Calculated properties

We ran rev-vdW-DF2 on monoclinic Hg₂SO₄ (#13) and found that its effective mass of electrons is 0.37 m_0.
We ran GGA-PBEsol on RuOs2P12 (P-1) and found that its E_onset (α = 10 μm⁻¹) is 1.872 eV, its reflectivity R(λ = 589 nm) is 46.29 %, its 589 nm refractive index is 5.117, its extinction coefficient at 589 nm is 0.831, its 193 nm refractive index is 1.946 and its extinction coefficient at 193 nm is 3.138.
When a neutral vacancy on the Ca sublattice (V_Ca) in orthorhombic CaMg₄Rh (#51) (48-atom supercell, referenced to the pure elements) is calculated with r2SCAN meta-GGA, the E_f is 2.24 eV.
We ran rVV10 on monoclinic PdNb₂S₆ (#12) and found that its density of electronic states g(E) within roughly 0.4 eV on either side of the Fermi level is 0.174 states/eV per atom.
When a (112̄0) slab of rhombohedral Sn₂AsTe (#160) (8.2 Å thick film) is calculated with r²SCAN+rVV10 (remark: doubtful: it includes the strain energy of another functional's geometry), the surface energy is 0.51 J m-2.
We ran HSEsol on monoclinic TiSn₂TaS₈ (#10) and found that its calculated energy gap is 0.00 eV.
When neutral Ag on the Tl site (Ag_Tl) in cubic AgTlGeF₆ (#216) (36-atom supercell) is calculated with r2SCAN meta-GGA, the average nearest-neighbor outward relaxation at the defect site is -0.133 angstrom and the max. displacement of host atoms is 0.149 angstrom.
We ran GGA-PBEsol on monoclinic ZnGa₂Po₃Te (#8) and found that its calculated energy gap is 0.00 eV.